Simulation summary

According to rev-vdW-DF2, CCHCHCHC(C)CHC adsorbed on Ru(0001) with a precoverage of 3.9 CO nm⁻² (in-plane cell area 1.02 nm²) has a shortest C-Ru distance (adsorbate C, surface Ru) of 1.97 Å and a largest C-C bond length inside the adsorbate of 1.48 Å.